[PBEsol] BiInSn4Ni6 (Amm2, #38) (remark: doubtful): energy of mixing from Ni3Sn2In and Ni3Sn2Bi in the Cmcm structure = -3.034 meV/atom